Computed values

[r2SCAN] Ti10MnSb5 (I422): 5p orbital population per Sb atom (occupied states) = 3.8, normalized first moment of the occupied Sb 5p projected density of states about EF = -3.89 eV
[r2SCAN] Y2Zn7In (P-4m2): mean atomic volume = 18.5 A^3/atom
[r2SCAN+rVV10] K2CePd3S6 (Fmmm): electron density-of-states effective mass = 12 m₀, conduction-band effective DOS at room temperature = 1e+21 cm^-3, gap to the next-higher conduction band = 0.00 eV, effective mass of holes = 3.5 m₀, valence-band density-of-states effective mass = 6.0 m₀, effective density of states at the valence band edge at room temperature = 3.7e+20 cm^-3
[r2SCAN] YAg2Al3 (P6/mmm): 4d orbital population per Y atom (occupied states) = 2.1, normalized first moment of the occupied Y 4d projected density of states about EF = -2.48 eV, 4d orbital population per Ag atom (occupied states) = 9.7, normalized first moment of the occupied Ag 4d projected density of states about EF = -6.38 eV, 3p orbital population per Al atom (occupied states) = 2.5, normalized first moment of the occupied Al 3p projected density of states about EF = -3.79 eV
[r2SCAN+rVV10] Rh2AsTe (P4mm): avg. Im ε_inter for λ from 800 to 2500 nm = 12
[r2SCAN] Y3CuGe3 (C2/m): average Bader volume per Y atom = 16.6 Å3, average Bader volume per Cu atom = 16.7 Å3, average Bader volume per Ge atom = 26.7 Å3
[r2SCAN+rVV10] Cs2HgZn2Se4 (C2/m): formation enthalpy = -0.94 eV per atom
[r2SCAN] Ba2Mg9Al3 (C2/c): dNN(Mg–Al) = 2.90 Å, nearest-neighbour Mg–Mg distance = 2.97 Å, dNN(Ba–Mg) = 3.46 Å